First-principles data

The reaction OH(surface) + HCl(g) → Cl(surface) + H2O(g) on rearranged form of amorphous SiO2 with OH, after replacing 0.7 OH per nm² by Cl (1.45 nm² cell) was studied in HSE06//r2SCAN+rVV10 (remark: not checked against measurements; one patch of a glass that a learned potential made), where its average reaction energy from zero to this coverage equals 0.19 eV.
the gas-phase reaction [Ga(OH)3]2 → 2 Ga(OH)3 was studied in a collision-limit estimate on r2SCAN-D4//PBE0-D3(BJ) (remark: not checked against measurements), where its upper limit of log10 k∞ (k∞ in s⁻¹) at 200 °C equals -2.2, its upper limit of log10 k∞ (k∞ in s⁻¹) at 300 °C equals 1.3 and its upper limit of log10 k∞ (k∞ in s⁻¹) at 400 °C equals 3.7.